{"formula": "4H-SiC", "sg": "P6_3mc", "case": "arsenic-for-silicon substitution adjacent to a vanadium-for-silicon substitution, 4H polytype, charge 0, spin 1, on the hexagonal site of Si and the quasi-cubic site of Si, about Cs symmetry, nucleus: Si with 4 C at 1.84 to 1.90 Å, 3.1 Å from the atom with the most spin, mean of 2 alike", "xc": "HSE06", "remark": "the isotropic part lacks core polarization", "principal ²⁹Si hyperfine value (smallest in size) [MHz]": -12.4, "principal ²⁹Si hyperfine value (middle in size) [MHz]": -12.6, "principal ²⁹Si hyperfine value (largest in size) [MHz]": -15.3}